Calculated properties

[r2SCAN with HSE06's shift] amorphous Ti77Ta12Ge11 oxide (remark: a learned potential made the glass): theoretical Tauc gap = 4.11 eV, refractive index at 633 nm = 2.305
[r2SCAN with HSE06's shift] non-crystalline AsSe (remark: a learned potential made the glass; this method failed a lab check: Tauc gap, between like materials): theoretical Tauc gap = 1.29 eV
[r2SCAN with HSE06's shift] non-crystalline Ge-doped SnO₂ (24 cation % Ge) (remark: a learned potential made the glass): theoretical Tauc gap = 2.42 eV, refractive index at 633 nm = 2.002
[r2SCAN with HSE06's shift] non-crystalline yttrium silicon zirconium oxide (Y₀.₄₇Si₀.₃₉Zr₀.₁₄O₁.₇₆₅) (remark: a learned potential made the glass): theoretical Tauc gap = 5.78 eV, refractive index at 633 nm = 1.833
[r2SCAN with HSE06's shift] non-crystalline zirconium hafnium titanium lanthanum oxide (Zr₀.₃₇Hf₀.₂₇Ti₀.₁₉La₀.₁₇O₁.₉₁₅) (remark: a learned potential made the glass): theoretical Tauc gap = 4.42 eV, refractive index at 633 nm = 2.179
[r2SCAN with HSE06's shift] non-crystalline Sb-Se-Te-Ga (18 at.% Se, 16 at.% Te and 11 at.% Ga, balance Sb) (remark: a learned potential made the glass; this method failed a lab check: Tauc gap, between like materials): theoretical Tauc gap = 0.387 eV
[r2SCAN with HSE06's shift] non-crystalline silicon strontium yttrium oxide (Si₀.₅₂Sr₀.₃₅Y₀.₁₃O₁.₅₈₅) (remark: a learned potential made the glass): theoretical Tauc gap = 6.23 eV, refractive index at 633 nm = 1.657
[r2SCAN with HSE06's shift] non-crystalline Se-Te-Si (32 at.% Te and 31 at.% Si, balance Se) (remark: a learned potential made the glass; this method failed a lab check: Tauc gap, between like materials): theoretical Tauc gap = 1.62 eV
[r2SCAN with HSE06's shift] non-crystalline Al-Nb-O (cation ratio Al:Nb = 94:6) (remark: a learned potential made the glass): theoretical Tauc gap = 4.44 eV, refractive index at 633 nm = 1.718
[r2SCAN with HSE06's shift] non-crystalline zirconium magnesium oxide (Zr₀.₅₈Mg₀.₄₂O₁.₅₈) (remark: a learned potential made the glass): theoretical Tauc gap = 5.25 eV, refractive index at 633 nm = 2.019
[r2SCAN with HSE06's shift] non-crystalline Ge-S-As-Te (30 at.% S, 28 at.% As and 5 at.% Te, balance Ge) (remark: a learned potential made the glass; this method failed a lab check: Tauc gap, between like materials): theoretical Tauc gap = 0.807 eV
[r2SCAN with HSE06's shift] amorphous Pb19Al15La15Te51 oxide (remark: a learned potential made the glass): theoretical Tauc gap = 3.53 eV, refractive index at 633 nm = 2.116